At the PET-OMat-S (machine-learned potential) level, CrV2MoN4 (space group P3m1) shows an elastic tensor component C44 of 239.5 GPa, a Poisson's ratio (Voigt–Reuss–Hill average) of 0.223, a polycrystalline longitudinal elastic wave velocity vl of 9.638 km s⁻¹, a transverse acoustic velocity vT in polycrystalline form of 5.756 km s⁻¹ and a Debye temperature from elastic constants of 917.4 K.
At the AM05 level, a neutral vacancy on the copper sublattice in CuMnSnSe4 (space group Imma) (28-atom cell, from the pure elements) (remark: doubtful: it includes the strain energy of another functional's geometry) shows a defect formation energy of -0.25 eV.